Computed values

1. diamond cubic elemental silicon (space group Fd-3m, No. 227), (Sb<sub>Si</sub> + C<sub>i</sub>) complex, charge 0, spin 1/2, about Cs symmetry, nucleus: Si with 1 C at 1.77 Å and 2 Si at 2.29 Å, with the most spin: DD-PBE0 on HSE06 geometries Voronoi spin population of the atom 0.339 electrons
2. m-hafnium(IV) oxide, (N<sub>O</sub> + Si<sub>Hf</sub>) complex, charge 0, spin 1/2, on the O site with 4 Hf at a mean 2.20 Å, about C1 symmetry, nucleus: Hf with 6 O at 2.03 to 2.23 Å and 1 N at 2.44 Å, 2.44 Å from the atom with the most spin: PBEsol on HSE06 geometries (remark: this charge is never the stable one) Voronoi spin population of the atom 0.006 electrons